Computed values

[r2SCAN, with independent particles] MnCo7 (space group I4/mmm): extinction coefficient κ of the film at a wavelength of 193 nm = 1.79, refractive index n of the film at 193 nm = 1.26
[r2SCAN, with independent particles] trigonal Sc3RhZn2 (space group No. 164): extinction coefficient κ of the film at a wavelength of 193 nm = 2.16, refractive index n of the film at 193 nm = 1.29
[r2SCAN, with independent particles] monoclinic Tl5Hg2Te5 (space group No. 12): extinction coefficient κ of the film at a wavelength of 193 nm = 1.69, refractive index n of the film at 193 nm = 0.95, film thickness required to reach an optical density of 3 at 193 nm = 67 nm
[r2SCAN, with independent particles] B2 FeCo: extinction coefficient κ of the film at a wavelength of 193 nm = 1.44, refractive index n of the film at 193 nm = 1.08
[r2SCAN+rVV10, with independent particles] rhombohedral CuHf4N3 (space group No. 166): extinction coefficient κ of the film at a wavelength of 193 nm = 1.62, refractive index n of the film at 193 nm = 2.17
[r2SCAN+U with the gap of HSE06, with independent particles] triclinic FeVO4·H2O (space group No. 2): extinction coefficient κ of the film at a wavelength of 193 nm = 0.96, refractive index n of the film at 193 nm = 2.04
[r2SCAN, with independent particles] Fe8Al3 (space group R-3m): extinction coefficient κ of the film at a wavelength of 193 nm = 1.62, refractive index n of the film at 193 nm = 1.76, film thickness required to reach an optical density of 3 at 193 nm = 66 nm
[r2SCAN+rVV10, with independent particles] cubic InBi (indium bismuthide) (space group No. 225): extinction coefficient κ of the film at a wavelength of 193 nm = 2.07, refractive index n of the film at 193 nm = 0.85
[r2SCAN+rVV10, with independent particles] InSb2Te4 (space group R-3m): extinction coefficient κ of the film at a wavelength of 193 nm = 1.47, refractive index n of the film at 193 nm = 1.19
[r2SCAN, with independent particles] monoclinic TiW4 (space group No. 12): extinction coefficient κ of the film at a wavelength of 193 nm = 3.38, refractive index n of the film at 193 nm = 1.31, film thickness required to reach an optical density of 3 at 193 nm = 32 nm
[r2SCAN, with independent particles] hexagonal LuIrSn (space group No. 189): extinction coefficient κ of the film at a wavelength of 193 nm = 2.21, refractive index n of the film at 193 nm = 1.55, film thickness required to reach an optical density of 3 at 193 nm = 49 nm
[r2SCAN, with independent particles] tetragonal Cr2Ru (space group No. 139): extinction coefficient κ of the film at a wavelength of 193 nm = 2.67, refractive index n of the film at 193 nm = 0.96, film thickness required to reach an optical density of 3 at 193 nm = 42 nm